DFT results

NZr2 (P42/mnm) / DFT-PBEsol / a-axis length 5.368 Å / c lattice constant 3.274 Å / density ρ 6.914 g cm⁻³ / mean nearest-neighbour (NN) spacing 2.249 Å / shortest Zr–X distance (X any atom) 2.249 Å